Computed values

Crystal & System & Theory & Remark & Transition-state energy relative to that on the clean surface, both referenced to the gas phase [eV] \\
\hline
reaction Ru(EtCp)(dmpd)* → Ru(CH3C(CH)CHC(CH2)CH3)(EtCp)* + H* on Ru(0001) precovered with 5.0 H per nm² & 1.59 nm² cell, dmpd: 2,4-dimethylpentadienyl & RPBE//rev-vdW-DF2 & the search may have missed a lower arrangement of the layer & 0.16 \\